{"compound": "Mg5Au", "space_group": "R32, rhombohedral", "method": "rVV10", "remark": "doubtful", "electronic density of states near the Fermi level (within about 0.4 eV) [states/eV per atom]": 0.345}